We ran HSE06 ΔSCF on r2SCAN+rVV10 geometries on a C atom (bonded to 3 H and Ga; one of 3 alike) of intact adsorbed GaMe3 on AlN(10$\bar{1}$0) fully covered with Al-OH and N-H groups (one OH per top Al, one H per top N) (θ = 1.08 nm⁻²) (remark: its lab check passed, but had no case like this; the surface is metastable, as it has a lower form) and found that its core-level C 1s binding energy (from the vacuum level of the adsorbate-free surface, calibrated to one measured line) is 287.94 eV.